r²SCAN run on Rb2AgHgF6 (Fm-3m) finished: F 2p electron count per atom (filled states) = 5.7, band center ε_2p − E_F of occupied F states = -3.67 eV
r2SCAN+rVV10 run on CsLaTiS4 (P212121) finished: S 3p electron count per atom (filled states) = 4.7, centre of gravity of the occupied S 3p states with respect to the top of the valence band = -1.43 eV
r²SCAN run on orthorhombic GdPdGe (Pmmn, no. 59) finished: Gd 5d electron count per atom (filled states) = 2.1, band center ε_5d − E_F of occupied Gd states = -2.72 eV, Gd 4f electron count per atom (filled states) = 7.1, band center ε_4f − E_F of occupied Gd states = -5.43 eV, Pd 4d electron count per atom (filled states) = 9.2, band center ε_4d − E_F of occupied Pd states = -3.50 eV
r²SCAN run on V2MnCoIr2Al2 (P-4m2) finished: Ir 5d electron count per atom (filled states) = 8.0, band center ε_5d − E_F of occupied Ir states = -4.00 eV, Al 3p electron count per atom (filled states) = 2.6, band center ε_3p − E_F of occupied Al states = -4.19 eV